Calculated properties

DFT (r2SCAN) run on GaAs in F4̄3m, in tension along [110], other stresses relaxed finished: σ_true at 1% tensile strain = 1.17 GPa, σ_true at 2.5% tensile strain = 2.84 GPa, σ_true at 5% tensile strain = 5.34 GPa, σ_true at 7.5% tensile strain = 7.41 GPa, σ_true at 10% tensile strain = 9.15 GPa, σ_true at 12.5% tensile strain = 10.6 GPa
harmonic transition-state theory on rev-vdW-DF2 run on cyclo[C(CH)CCHCHCH]_ad → CHCCHCHCHC_ad on the (111) surface of Pt (remark: this method missed its lab check on barriers) finished: log10 of the forward rate constant in s⁻¹ at 200 °C = 3.4, log10 of the forward rate constant in s⁻¹ at 300 °C = 5.2, log10 of the forward rate constant in s⁻¹ at 400 °C = 6.5, log10(k_rev/s⁻¹) at 300 °C = 0.5
HSE06-D3(BJ)//r²SCAN+rVV10 run on amorphous SiO2 with 4.1 OH per nm², trimethylindium adsorbed on a full inhibitor layer of (dimethylamino)trimethylsilane (bound by SiMe3(NMe2) + H* → SiC3H9* + C2H7N; 2.8 per nm²), 1.45 nm² cell (remark: not checked against measurements; one patch of a glass that a learned potential made; the slab has a lower form) finished: E_ads of the molecule (negative = bound) = -0.61 eV
PBE0-D3(BJ)//ωB97X-D3(BJ) run on the gas-phase dissociative ionization e⁻ + CF3OO → CF3⁺ + O2 + 2 e⁻, parent molecule: trifluoromethylperoxyl radical (remark: not checked against measurements) finished: reaction threshold energy from thermochemistry at 0 K = 10.59 eV
DD-r²SCAN run on c-Si, Se_Si–Oᵢ pair, net spin 0 μB at charge +2 and 1 μB at charge +1 (remark: such values missed their lab check) finished: Franck–Condon relaxation energy in charge state +2 after a vertical transition from charge state +1 = 0.05 eV, SHR in charge state +2, from the geometry of charge state +1 = 1.8, 1D effective phonon energy ħΩ, charge +2, +2/+1 CCD = 27 meV, Franck–Condon relaxation energy in charge state +1 after a vertical transition from charge state +2 = 0.05 eV, SHR in charge state +1, from the geometry of charge state +2 = 1.8, 1D effective phonon energy ħΩ, charge +1, +2/+1 CCD = 26 meV
HSE06+rVV10 on r²SCAN+rVV10 geometries run on one Au atom on a free-standing 1H-MoSe₂ monolayer with a top-bottom Se vacancy pair at the closest possible separation, where it lands, in a periodic sheet of 79 atoms finished: HOMO energy referenced to vacuum at the atom-bearing face = -5.19 eV, ε_LUMO relative to E_vac on the atom's side = -4.01 eV
DFT (PBEsol) run on yttrium-doped TiO₂ anatase with interstitial hydrogen (1 Y in place of Ti and 1 H_int in 16 formula units), lowest arrangement found, stress-free, space group Pm, the ideal anatase cell's axes a ≤ b (remark: the same calculation in PBEsol on the r2SCAN+rVV10 structure missed its lab check) finished: optical dielectric constant ε_opt (E ∥ a) = 6.37, bb component of the electronic dielectric tensor = 6.48, ε^∞_cc = 5.95
DFT (r2SCAN) run on IrAl in Pm-3m, free-standing 0.81 nm diameter [111] nanowire, 20 atoms per repeat, as Al10Ir10 finished: proportion of bulk bonds up to 3.11 Å long missing from the unrelaxed as-cut structure = 31 %, ratio of undercoordinated to total atoms Nuc/N_tot for the ideal bulk truncation = 80 %
HSE06 on r²SCAN+rVV10 geometries run on NaCl-type Zn₀.₆₇Mg₀.₃₃O with Sn on 2.08% of cation sites, compensated by 2.08% cation-site vacancies, stress-free, one quasi-random Zn30Mg16SnO48 cell (remark: this method missed its lab check) finished: calculated band gap (counting any defect levels) = 3.43 eV
RPBE run on Co in P6₃/mmc, oxygen interstitial migration, ferromagnetic, at the highest saddle for diffusion in three dimensions, O next to 4 Co finished: lower vibrational energy ħω of O perpendicular to the migration path (host atoms fixed) = 68 meV, ħω of O (stiffer of two modes perpendicular to the path, fixed host) = 75 meV
B3LYP-D4/C-PCM with no outer waters run on [NbOF₂(OH)₂(H₂O)]⁻ anion in water, distorted octahedral, singlet finished: minimum niobium-to-fluorine bond distance = 1.987 Å, d_max(Nb–F) = 1.997 Å, Nb–O(oxido) bond length = 1.743 Å, min. bond length (Nb-OH) = 1.972 Å, max. niobium–hydroxide bond length r(Nb–OH) = 1.989 Å, Nb–OH2 bond length = 2.494 Å
DFT (PBEsol) run on stack of monoclinic HfO2(010) between Mo(110) electrodes with 5.6 more O per nm² (remark: one small model of the interface) finished: Bader charge transfer to the electrode per interface area, in electrons gained = -6.84 per nm²